First-principles data

Within transition-state theory on rev-vdW-DF2//r²SCAN+rVV10, the reaction Ru(PhEt)(Et-chd) → Ru(PhEt)* + Et-chd (Ru(PhEt)(Et-chd) = (1-ethyl-1,4-cyclohexadiene)(ethylbenzene)ruthenium) at a full inhibitor layer of acetic acid (bound by AcOH + OH* → C2H3O2* + H2O; 3.4 per nm²) on a-SiO₂ (4.1 OH/nm²) (1.45 nm² cell, gas at 10 Pa) (remark: not checked against measurements; from a constrained structure, not a true saddle; one patch of a glass that a learned potential made; the constraint may raise the top; the slab has a lower form; the true top may be higher; with estimated vibrations) is found to have a log10 of the rate constant of the reaction from the adsorbed state in s⁻¹ (250 °C) of -17.5.